{"compound": "NiWO4", "space_group": "P2/c", "system": "+3% uniaxial strain along [100], other dimensions held", "method": "DFT-r2SCAN", "remark": "not the ground state", "net magnetic moment μ [Bohr magnetons per atom]": 0.33}